Within HSE06, the (010) facet of SnAu3Mg2Sr3 (space group No. 38) (20.2 Å film) is found to have a calculated energy band gap of 0.00 eV.
Within GGA-PBEsol, neutral Va(Yb) in Zn2YbAs2 (space group No. 164) (30-atom cell, from the pure elements) is found to have an energy of formation of 2.68 eV.
Sc(Ta) in Heusler AlCo2Ta (1 in 8) was studied in r²SCAN, where its energy of substitution equals -0.02 eV.
SrAgCu2Sb2 (space group P-3m1) was studied in HSE06 (remark: doubtful: it includes the strain energy of another functional's geometry), where its ΔHf equals -0.39 eV per atom.
ordered WAl0.5In0.5O4 (space group No. 47) was studied in PET-OMAD-S (machine-learned potential), where its average volume per atom equals 11.2 Å³ per atom.
Within HSE06, the (101) facet of Ti5GeSb2 (space group No. 140) (11.5 Å film) (remark: doubtful: it includes the strain energy of another functional's geometry) is found to have a surface formation energy of 1.59 J m-2.
A sheet of Na2PdCl6 (space group R-3) (3 layers) was studied in HSE06+D3, where its ionization potential (IP) equals 8.73 eV.
Within HLE17, the (11-20) facet of PtRbCsC2 (space group No. 156) (8.2 Å film) is found to have an EA of 1.90 eV.